{"compound": "PbCsHBr2", "space_group": "P4/mmm", "method": "PBE+D3", "E_f [eV atom⁻¹]": -1.17}
{"compound": "intermetallic Co4Ag", "space_group": "C2", "system": "+6.75% shear strain between [100] and [010]", "method": "EAM (force field)", "energy relative to the unstrained structure [meV/atom]": 8.321, "shear stress [GPa]": 3.072}
{"compound": "cobalt germanide (Co7Ge4)", "space_group": "P-6m2", "system": "+1% biaxial strain in the (0001) plane", "method": "SevenNet-0 (machine-learned potential)", "volume per atom [A^3/atom]": 12.5}
{"compound": "YOCl (yttrium oxychloride)", "system": "two-dimensional crystal", "method": "GGA-PBEsol", "theoretical Eg (direct) [eV]": 4.976}
{"compound": "hafnium zirconium vanadium nitride (HfZrVN3)", "space_group": "P3m1", "system": "-2.4% biaxial strain in the (0001) plane", "method": "PET-OMat-S (machine-learned potential)", "volume per atom [A^3/atom]": 10.7}
{"compound": "ThSb2 (thorium diantimonide)", "space_group": "P4/nmm", "system": "-0.75% biaxial strain in the (110) plane", "method": "GGA-PBEsol", "out-of-plane strain ε⊥ for the (110) orientation [%]": 0.422}
{"compound": "HfTaC2", "space_group": "C2/m", "system": "P4/mmm order", "method": "RPBE", "remark": "doubtful: it includes the strain energy of another functional's geometry", "energy relative to the ordered Cm structure [meV/atom]": 13.65}
{"compound": "ordered Sn0.25Si0.75O2", "space_group": "Pmmm", "system": "+2% biaxial strain in the (001) plane", "method": "PBE0@PBE", "theoretical band-gap energy [eV]": 5.25}